First-principles data

* amorphous indium zinc oxide with an atomic In:Zn ratio of 1:2, H atom (neighbours In at 1.80 Å (which has 4 O); nearest O at 2.71 and 2.73 Å) at an O vacancy holding two H (charge 0; as two H on metals; the missing O was bonded to 1 In and 3 Zn; nearest metals Zn at 1.9 Å, Zn at 2.0 Å, In at 2.1 Å, Zn at 2.7 Å and Zn at 2.9 Å): HSE06 on r²SCAN geometries (remark: such values missed their lab check, which had only other elements; a learned potential made the glass) ²H QCC (C_Q) 0.052 MHz, EFG tensor asymmetry 0.04
* a-Ga2O3, H atom (of a hydroxyl; nearest O at 1.011 and 1.47 Å; its O has Ga at 1.99 Å (which has 5 O), Ga at 2.04 Å (5 O), Ga at 2.04 Å (5 O)) at interstitial H (charge -1; as a hydroxyl; nearest metals Ga at 2.4 Å, Ga at 2.5 Å, Ga at 2.6 Å, Ga at 2.6 Å and Ga at 2.9 Å): LAK on r²SCAN geometries (remark: such values missed their lab check, which had only other elements; a learned potential made the glass; metals trap two of the electrons; includes a lasting rearrangement of the glass) ²H QCC (C_Q) 0.158 MHz, EFG tensor asymmetry 0.10